DFT-r2SCAN gives intermetallic Ti5Mo4Zn (P4/mmm) a real part of the relative permittivity at 633 nm of -0.29 and an imaginary part of the dielectric constant at a wavelength of 633 nm of 19.

DFT-r2SCAN gives InPF6 (R-3m) an effective hole mass parallel to the ab plane of 2.0 m_0 and a c-axis hole effective mass of 4.1 m_0.

DFT-r2SCAN gives the scandium platinum zinc silicide Sc2Pt4ZnSi3 (P-4m2) an ε2^inter(0.5 eV) of 77, an ε2^inter(0.75 eV) of 38, an ε2^inter(1 eV) of 27, an ε2^inter(1.25 eV) of 21, an ε2^inter(1.5 eV) of 17 and an ε2^inter(2 eV) of 13.

DFT-r2SCAN gives intermetallic CaLaAu2Zn2 (P-3m1) a compression modulus of 62 GPa.

DFT-r2SCAN predicts that caesium tellurate (Pnma) has a cell volume per atom of 23.9 Å^3/atom.

DFT-r2SCAN predicts that the strontium rhodium palladium arsenide Sr2Rh3PdAs4 (P-4m2) has an elastic modulus c11 of 166 GPa, an elastic modulus c12 of 72.8 GPa, an elastic modulus c13 of 92.7 GPa, an elastic modulus c33 of 164 GPa, an elastic modulus c44 of 47.9 GPa and an elastic modulus c66 of 17.5 GPa.

DFT-r2SCAN gives the sodium palladium zirconium fluoride NaPdZr2F11 (C2/m) a crystallographic density Dx of 3.85 g/cc.

r²SCAN+rVV10 shifted to the HSE06 gap gives Rb2Ag2ThSe4 (C2/m) a refractive index at 589 nm normal to the ab plane of 2.49, an index of refraction along b at a wavelength of 589 nm of 2.68 and an index of refraction for a-polarized light (589 nm) of 2.71.